DFT results

(010) YHOSe surface in No. 11, 9.9 Å thick by HSE06 → ionization energy 5.41 eV
(11-20) RbTlS surface in No. 156, 6.4 Å thick by r2SCAN+D3(BJ)-ATM → ionization energy 3.98 eV
Ga4TeSeS2, neutral antisite sulfur on the selenium sublattice (S_Se) in a sheet, 32-atom supercell by r2SCAN (remark: doubtful) → ionization energy 5.85 eV
(11-20) Hf2PtNiSi2 surface in No. 160, 10.4 Å thick by TASK → ionization energy 3.72 eV
RbIO3 in Pmn21, (110) surface, 10.9 Å film by rSCAN → ionization energy 6.03 eV
LiCaAs, slab cut parallel to the (001) plane, ca. 8 Å thick by HSE06 → ionization energy 2.89 eV
PtTeSe4 in No. 12, 2D slab, 2-layer-thick film by rVV10 → ionization energy 5.23 eV
Cd5S2Te3 in Imm2, (100) surface, 6.6 Å film by LDA → ionization energy 5.68 eV